Calculated properties

HSE06-D3(BJ)//r2SCAN+rVV10 run on (0001) face of β-Si₃N₄ bearing 6.0 NH₂ and 6.0 NH per 100 Å², reaction N-Ti(NH2)(NMe2)2* + NH3 → N-Ti(NH2)2(NMe2)* + HNMe2 (co-reactant's ligand exchange; following N-H* + Ti(NMe2)4 → N-Ti(NMe2)3* + HNMe2 and then N-Ti(NMe2)3* + NH3 → N-Ti(NH2)(NMe2)2* + HNMe2; the grafted Ti is bonded to one NH of the surface), lateral cell size 1.50 nm² finished: lowest unoccupied level of the slab (after the step, with any gaseous product gone, relative to vacuum) = -0.94 eV
HSE06-D3(BJ)//r2SCAN+rVV10 run on α-cristobalite SiO₂(101) surface with 4.9 single silanol groups/nm², reaction OH* + EtOH → OEt* + H2O (surface group's replacement), lateral cell size 1.63 nm² finished: lowest unoccupied level of the slab (after the step, with any gaseous product gone, relative to vacuum) = -1.17 eV